With HSE06 on r2SCAN geometries, we obtain for a Zn atom (bonded to 4 O; 3.42 Å from the defect) at an O vacancy holding one H (charge -1; as H on metal; the missing O was bonded to 1 In and 2 Ga; nearest metals Ga at 1.6 Å, In at 2.1 Å, Ga at 2.5 Å, Zn at 3.4 Å and In at 3.5 Å) in low-density non-crystalline InGaZnO4 (mass density 5.53 g/cm³) (remark: such values missed their lab check; a learned potential made the glass; metals trap two of the electrons, and in HSE06 such forms are almost never as stable as charge +1; includes a lasting rearrangement of the glass) a quadrupole coupling C_Q of ⁶⁷Zn of 15.0 MHz.